Computed values

We ran r2SCAN+rVV10 on a cubic Ni$_{3}$Ge(110)/cubic In$_{2}$O$_{3}$(110) junction (remark: this method failed a lab check: work of separation) and found that its work of separation W$_{sep}$ is 2.73 J/m^2. When Pm-3m CoAl(110) on Fm-3m Th(111), fit 3 is calculated with r2SCAN+rVV10, the work of separation W$_{sep}$ is 3.03 J/m^2, the minimum distance across the interface d$_{min}$ is 2.56 Å and the work function difference (CoAl minus Th) is 1.43 eV.